{"compound": "monoclinic In2GeSiO7", "space_group": "C2/m", "system": "C2/m ordering, 0% unlike pairs", "method": "MACE-MPA-0 (machine-learned potential)", "energy per atom referenced to the Cm atomic arrangement [meV/atom]": 1.404}
{"compound": "Y2GeSiO7", "space_group": "C2/m", "system": "C2/m order with 0% unlike pairs", "method": "SevenNet-l3i5+D3(BJ) (machine-learned potential)", "energy per atom referenced to the Cm atomic arrangement [meV/atom]": 0.112}